Calculated properties

According to LDA, Na3GaI4 (I4/mmm) (+1.5% uniaxial strain along [110]) has a computed min. direct gap of 2.063 eV.

According to PBEsol, Rb4HfTe4 (I-42m) has a hole effective mass (harmonic mean over directions) of 2.100 m₀.

According to PBEsol, La3SnO2 (I4/mmm) has a density of electronic states g(E) within roughly 0.2 eV on either side of the Fermi level of 0.404 states/eV per atom.

According to LDA, Cs2NbI6 (Fm-3m) (+2.4% biaxial strain in the (110) plane, other dimensions held) (remark: doubtful: a missing or small moment may come from starting with too little spin, or none) has a computed Eg of 0.0 eV.

At the r2SCAN+rVV10 level, NbSn2S2Se4 (C2/m) shows a mean bond length between the Nb site and its 6 nearest neighbours of 2.616 Å.

At the BEEF-vdW level, ordered SnTaTe0.25Se0.75 (#107) shows a ΔHf of 0.0 eV/atom.

According to PBEsol, Pt3In (#139) (+0.8% [110] uniaxial strain) has a density of electronic states g(E) within roughly 0.2 eV on either side of the Fermi level of 0.886 states/eV per atom, a mean magnitude of the group velocity on the Fermi surface of 3.342 10⁵ m/s, a strain energy per atom of 0.462 meV/atom and a uniaxial tensile stress (negative in compression) of 1.118 GPa.

At the PBEsol level, Ir5CoAl4 (#123) ((001)-plane biaxial strain: -0.5%) shows a strain energy per atom of 0.610 meV/atom and an average in-plane stress (tensile positive) of -1.424 GPa.

At the r2SCAN+D3(BJ) level, spinel Mg2GeO4 (P = 5 GPa) shows a hole effective mass (harmonic mean over directions) of 0.951 m₀.

At the MACE-MPA-0 (machine-learned potential) level, La3Hg3Bi4 (#220) shows a bulk modulus K of 49 GPa.

According to HSE06, Zr2CoAs2 (#194) has a bulk modulus K of 147 GPa.

At the PBEsol level, Ti3Mo4 (#139) ((001)-plane biaxial strain: +1.6%) shows a computed Eg of 0.0 eV.

At the r2SCAN level, Cu2ZnSiTe3S (#7) shows an atomic volume of 24 Å3/atom.

At the DD-r2SCANH level, P4S9 (#14) shows a computed Eg of 4.2 eV.

At the rev-vdW-DF2 level, MoW2S4Se2 (#164) shows a density of electronic states g(E) within roughly 0.2 eV on either side of the Fermi level of 0.411 states/eV per atom.

According to PBEsol, UPt (#63) (remark: doubtful: a label or description may not fit the structure that was computed) has a maximum site-projected spin moment of 0.760 μB.

According to r2SCAN, ScInGa2S6 (#44) has a hole effective mass (harmonic mean over directions) of 0.382 m₀.

According to DD-RSH-CAM, ordered CsI1.5Br0.5 (#12) has a computed min. direct gap of 2.900 eV.

According to r2SCAN+D3(BJ), In2S2Se (R-3m) has an electron effective mass m* of 0.25 m₀.

At the MACE-MPA-0 (machine-learned potential) level, TiCu2Al4 (#166) shows a ΔHf of -0.2 eV/atom.

According to HSE06, MnPt2Co3 (#12) (-0.75% [010] uniaxial strain) (remark: doubtful: the cell isn't fully relaxed) has a net magnetization of 1.9 Bohr magnetons per atom.

According to r2SCAN+SOC, Y4SnPTe2 (#74) (C2/m ordering, 62% unlike pairs) has a density of electronic states g(E) within roughly 0.4 eV on either side of the Fermi level of 0.265 states/eV per atom.

According to rev-vdW-DF2, SnPt2Se6 (#12) (remark: doubtful: the gap is so narrow that the bands may be inverted) has a hole effective mass (harmonic mean over directions) of 0.349 m₀.

According to r2SCAN, In5Ga2Sb7 (R3m) has a bulk modulus K of 45 GPa.

According to r2SCAN, Cd2BiCl (R3m) has a ΔHf of -0.3 eV/atom.

According to PBEsol, Nb4Pd3PtSi8 (#121) has an atomic volume of 15 Å3/atom.

According to PBEsol, CoRh3Bi4P4 (#1) ((100)-plane biaxial strain: -1%) has a strain energy per atom of 3.137 meV/atom and an average in-plane stress (tensile positive) of -2.598 GPa.

According to r2SCAN+rVV10, urea phase I (CH4N2O) has a hole effective mass (harmonic mean over directions) of 4.618 m₀.

According to PBEsol, ZrIrCuAl (#129) has a density of electronic states g(E) within roughly 0.4 eV on either side of the Fermi level of 0.506 states/eV per atom and an energy relative to the ordered F-43m structure of 71.73 meV/atom.

According to PBEsol, Ni3CoPt4 (#12) has a mean bond length between the Ni site and its 12 nearest neighbours of 2.633 Å.

According to AK13, CdO (#156) has an onset energy of strong light absorption (abs. coeff. 10/μm) of 2.540 eV, a reflectivity R(λ = 589 nm) of 12.12 %, a refractive index at 589 nm of 1.970, an extinction coefficient at 589 nm of 0.382, a refractive index at 193 nm of 1.627 and an extinction coefficient at 193 nm of 0.558. In experiments on CdO (NaCl type, Fm-3m), the refractive index is 2.49 (average over various wavelengths).

At the LDA level, WC (Fm-3m) shows a density of electronic states g(E) within roughly 0.2 eV on either side of the Fermi level of 0.529 states/eV per atom, a mean magnitude of the group velocity on the Fermi surface of 7.389 10⁵ m/s and an energy relative to the WC-type phase of 467.3 meV/atom.